DFT results

The gallium–vacancy complex (Ga_{Sn}–V_{O}) in rutile SnO2 (P42/mnm, no. 136) (charge +2, spin 1/2, about Cs symmetry, nucleus: Ga with 5 O at 1.84 to 2.19 Å, part of the defect, 2.19 Å from the atom with the most spin) was studied in r2SCAN on HSE06 geometries (remark: the isotropic part lacks core polarization; in a test radical the isotropic part was over 25% off the all-electron value), where its isotropic hyperfine parameter a(⁶⁹Ga) equals -33.6 MHz and its dipolar hyperfine coupling T(⁶⁹Ga) (A∥ = A_iso + 2T) equals -1.24 MHz. silicon–silicon bond cleavage of SiF3–SiH2CH3 by HF2⁻ in water, modelling carbon-doped silicon (explicit solvation by 3 further H2O, 1 mol dm⁻³ etchant, by an associative mechanism) was studied in r2SCAN-D4/SMD//B3LYP-D4 (remark: this method missed its lab check), where its largest free energy barrier at 25 °C measured from the reactants or any preceding minimum equals 73.8 kJ/mol and its log10 k (Eyring, per bond, k in s⁻¹, 25 °C, 1 M etchant) equals -0.1. Within rev-vdW-DF2, RhF6 adsorbed on Rh(111) precovered with 23.8 B per nm² (1.01 nm² cell) (remark: this method missed its lab check on clean surfaces; the surface itself rearranges; the layer rearranges into a lower form than its reference; an adsorbed state may be short-lived; the layer has a lower arrangement that the search missed) is found to have an Ead (negative = bound) of -7.31 eV. Within RPBE//rev-vdW-DF2, adsorbed NHNH on Ir(100) (remark: the same calculation in rev-vdW-DF2 missed its lab check on binding energies) is found to have a harmonic free energy of adsorption at 10 Pa and 200 °C of -0.87 eV, a harmonic free energy of adsorption at 10 Pa and 300 °C of -0.59 eV and a harmonic free energy of adsorption at 10 Pa and 400 °C of -0.32 eV.